Computed values

Q: What does RPBE ΔSCF on r²SCAN+rVV10 geometries give for a surface Ir atom (bonded to 9 Ir, and to Ta of the adsorbate; 0.1 Å above the adsorbate-free surface's top heavy atom) beside intact adsorbed TaF5 on bare Ir(111) (coverage 0.98 per nm²) (remark: its lab check passed, but had no case like this)?
A: The Ir 4f7/2 binding energy (referenced to the Fermi level, calibrated to one measured line) is 60.28 eV and the Ir 4f7/2 binding energy shift relative to the substrate peak is -0.53 eV.